Calculated properties

InGaAsSb [P4mm], (110) facet, 8.1-Å-thick slab by DFT-r2SCAN → E_vac − E_F 4.17 eV
Cs₂BiF₆ [P3̄m1], (101̄0) facet, 22.4-Å-thick slab by DFT-r2SCAN → E_vac − E_F 5.10 eV
HfGeSe [P4/nmm], (100) surface, 14.7 Å film by DFT-r2SCAN → E_vac − E_F 4.41 eV
Sc₂Ni₂Si [Immm], (100) facet, 3.9-Å-thick slab by DFT-PBEsol → E_vac − E_F 3.87 eV
Mg₆Pt₂Ag [P3̄m1], (101̄0) facet, 15.9-Å-thick slab by HSE12 → E_vac − E_F 3.37 eV
pyrite-type GeN₂, (110) facet, 8.3-Å-thick slab by WC → E_vac − E_F 5.03 eV
Ge₂SeTe, Li(Ge) (3-fold site) in a sheet, 25% Li doping by SCAN (remark: doubtful) → E_vac − E_F 4.55 eV
Sc4FeZn3 [P4/mmm], (110) surface, 11.3 Å film by DFT-r2SCAN (remark: doubtful) → E_vac − E_F 3.77 eV
Co2PtTe6 [P-31m], (10-10) surface, 11.6 Å film by DFT-r2SCAN → E_vac − E_F 4.97 eV
Sc₃HfSn₂C₂ [P3m1], (112̄0) facet, 5.0-Å-thick slab by DFT-HSE06 → E_vac − E_F 3.20 eV
LaCoPO [P4/nmm], (100) surface, 9.7 Å film by MS0 → E_vac − E_F 3.55 eV
PdNi₄Cu₄ [I4/mmm], (001) facet, 3.5-Å-thick slab by DFT-PBEsol → E_vac − E_F 5.03 eV
Nb2Fe [I4/mmm], (100) surface, 6.2 Å film by DFT-HSE06 → E_vac − E_F 3.83 eV
RuIr₅Ga₄ [P4/mmm], (110) facet, 8.0-Å-thick slab by vdW-DF-cx → E_vac − E_F 4.92 eV
Zr₂Ni₇ [C2/m], (001) facet, 11.9-Å-thick slab by DFT-r2SCAN → E_vac − E_F 4.88 eV
Sc4AgZn [P4/mmm], (101) surface, 9.4 Å film by v2-sregTM → E_vac − E_F 3.21 eV